| formula | case | functional | remark | Eb (positive = bound) vs. 2 isolated interstitial F atoms 4.0 Å into a-HfO2, EF at the VBM of a-InGa3Zn2O8 [eV] |
|---|---|---|---|---|
| complex of one oxygen vacancy and 2 fluorine atoms near the a-HfO2/a-InGa3Zn2O8 interface | 0.1 Å deep in a-HfO2, measured from interface 2 | r²SCAN | one site in one model; the defect moves or rebonds away from this site; a lower structure may be missing; includes a wider rearrangement of the stack; not checked against measurements | 0.05 |